formula & space group & case & functional & result & measured \\
\hline
magnesium molybdenum bromide MgMoBr$_6$ & R-3 & - & optB88-vdW & cell volume per atom 27.3 Å3/atom & - \\
6H-CSi & P6$_3$mc & +1% biaxial strain in the (10-10) plane & DFT-r2SCAN & c-axis lattice parameter 15.26 angstrom; mass density 3.168 g/cm3; avg. NN distance r$_{NN}$ 1.888 angstrom; minimum first-shell coordination distance d$_{min}$ of Si 1.888 angstrom; maximum distance from Si to its first-shell neighbors 1.910 angstrom; strain component in the direction normal to (10-10) -0.299 % & unstrained CSi (6H, P63mc): density 3.21 g/cm³ (calculated from cell, X-ray); unstrained CSi (α, hexagonal, P63mc): a = 3.073, c = 15.08 Å \\
magnesium gallium hafnium oxide MgGa$_2$HfO$_6$ & R3 & -1.2% uniaxial strain along [11-20] & DFT-HSE06 & computed lowest direct band-gap energy E$_{dir}$ 5.470 eV & - \\
BaSrBi2O2Se3 & Cm & - & DFT-HSE06 & lowest ω$_{opt}$(Γ) (< 0 if imaginary) 45.80 cm-1 & - \\